Within optB88-vdW, lanthanum-site calcium in AgF8La2 (space group #12) (1 out of 6) is found to have a substitution energy of 3.6 eV.

Zn substituting for Ga (14-fold site) in Rh2NiGa3 (space group P4/mmm) (1 in 12) was studied in MACE-MPA-0 (machine-learned potential), where its substitution energy equals 0.0 eV.

Within hybrid DFT (HSE06), silicon-site gold (10-fold site) in pentatantalum trisilicide (Ta5Si3) (space group #69) (1 out of 12) is found to have a substitution energy of 1.3 eV.

Zirconium-site aluminum (site 1 of 2) in C5Ti2WZr2 (space group #160) (1 out of 8) was studied in r2SCAN+SOC (remark: doubtful: it includes the strain energy of another functional's geometry), where its substitution energy equals 3.1 eV.

Platinum-site gold (8-fold site) in HfPt3Si4Y2 (space group #115) (1 out of 9) was studied in DFT (PBEsol) (remark: doubtful: it relaxed to a cell whose proportions differ from the given one's by over 8%), where its substitution energy equals 1.0 eV.

Aluminum-site gallium (site 2 of 2) in Al3Fe4Ge (space group #123) (1 out of 12) was studied in DFT (r2SCAN) (remark: doubtful: the cell isn't fully relaxed), where its substitution energy equals -0.4 eV.

Within DFT (r2SCAN), hafnium-site niobium in Al5Cr2Hf (space group #12) (1 out of 4) (remark: doubtful: the cells may be in different spin or electronic states, so their differences needn't come from the stated change) is found to have a substitution energy of -3.9 eV.

Selenium-site tellurium (site 3 of 4) in AuPSe4 (space group #2) (1 out of 24) was studied in HSE06+D3(BJ), where its substitution energy equals 0.4 eV.

Within DFT (r2SCAN), arsenic-site tin (next to 3 As, 2 Mo and 1 V) in As4MoV (space group #8) (1 out of 24) is found to have a substitution energy of 0.8 eV.

Sulfur-site selenium in N2SZr3 (space group #194) (1 out of 6) was studied in DFT-LDA (remark: doubtful: it includes the strain energy of another functional's geometry), where its substitution energy equals 1.2 eV.

Zirconium-site tantalum (16-fold site) in Al2CuZr (space group #12) (1 out of 9) was studied in r2SCAN+SOC (remark: doubtful: it includes the strain energy of another functional's geometry), where its substitution energy equals 0.8 eV.

Within DFT (PBEsol), Cl substituting for S (4-fold site) in Ba2Cu3VS6 (space group C2/c) (1 in 12) is found to have a substitution energy of 0.6 eV.

Molybdenum-site indium (site 3 of 3) in ordered W0.25Mo0.75SeTe (space group #25) (1 out of 6) was studied in PET-OMat-S (machine-learned potential) (remark: doubtful: it includes the strain energy of another functional's geometry), where its substitution energy equals 3.1 eV.

Within hybrid DFT (HSE06), Zn substituting for Ga in Zr4GaAl (space group P4/mcc) (1 in 4) is found to have a substitution energy of 1.3 eV.

Within DFT (r2SCAN), vanadium-site tantalum in quadruple perovskite CaO12Pd3V4 (1 out of 8) is found to have a substitution energy of -1.9 eV.

Within rMS-RPBEl, carbon-site nitrogen in CScSnZr (space group #187) (1 out of 8) (remark: doubtful: it includes the strain energy of another functional's geometry) is found to have a substitution energy of -1.7 eV.

Copper-site gold (site 1 of 4) in zeta-Cu10Sn3 (space group #176) (1 out of 20) was studied in DFT (r2SCAN), where its substitution energy equals -0.1 eV.

Within DFT (PBEsol), Ta substituting for Gd (site 1 of 3) in monoclinic Gd2O3 (space group C2/m) (1 in 12) is found to have a substitution energy of 4.3 eV.

Rh substituting for Ni in NiSi2 (space group Fm-3m) (1 in 8) was studied in DFT (PBEsol), where its substitution energy equals -0.4 eV.

Sn substituting for Al in Cu3AlTe4 (space group P-43m) (1 in 4) was studied in hybrid DFT (HSE06) (remark: doubtful), where its substitution energy equals 1.1 eV.

Gold-site palladium in Au2Nb (space group #191) (1 out of 18) was studied in r2SCAN+rVV10, where its substitution energy equals -0.6 eV.

Within DFT-LDA, rhodium-site copper in MgRhScZn (space group #216) (1 out of 8) (remark: doubtful: it includes the strain energy of another functional's geometry) is found to have a substitution energy of 1.0 eV.

Within DFT (PBEsol), gallium-site tin in CoFe4Ga (space group #123) (1 out of 4) is found to have a substitution energy of 1.0 eV.

Within hybrid DFT (HSE06), Co substituting for In in thortveitite-type In2Ge2O7 (space group C2/m) (1 in 6) (remark: doubtful: the run may have ended in a false, metastable or unconverged electronic or spin state) is found to have a substitution energy of 1.5 eV.

Within DFT-LDA, tin-site antimony (site 2 of 4) in ordered Sn0.4Ge0.2Si0.4 (space group #1) (1 out of 12) (remark: doubtful: it includes the strain energy of another functional's geometry) is found to have a substitution energy of 0.5 eV.

Within PET-OMAD-S (machine-learned potential), phosphorus-site germanium (site 1 of 2) in As3B7P2Sb2 (space group #160) (1 out of 6) is found to have a substitution energy of 1.3 eV.

Tungsten-site chromium (next to 6 S) in ordered W0.5Mo0.5SSe (space group #187) (1 out of 6) was studied in r2SCAN+rVV10, where its substitution energy equals 1.0 eV.

Fluorine-site chlorine (2-fold site) in F5LiTl4 (space group #87) (1 out of 15) was studied in AM05 (remark: doubtful: it includes the strain energy of another functional's geometry), where its substitution energy equals 2.6 eV.

Selenium-site antimony (next to 3 Zr) in PtSe2Te2Zr (space group #156) (1 out of 8) was studied in HSE06+D3(BJ), where its substitution energy equals 1.8 eV.

Ni substituting for Pt (site 4 of 5) in RuPt12Pd3 (space group P4/mmm) (1 in 24) was studied in DFT (r2SCAN) (remark: doubtful), where its substitution energy equals -0.1 eV.

Selenium-site bromine (site 3 of 4) in RuSe4W2 (space group #2) (1 out of 16) was studied in SCAN+rVV10 (remark: doubtful: it includes the strain energy of another functional's geometry), where its substitution energy equals 0.6 eV.

Strontium-site hafnium (14-fold site) in Al6Sr5 (space group #187) (1 out of 20) was studied in OFR2 (remark: doubtful: it includes the strain energy of another functional's geometry), where its substitution energy equals 0.8 eV.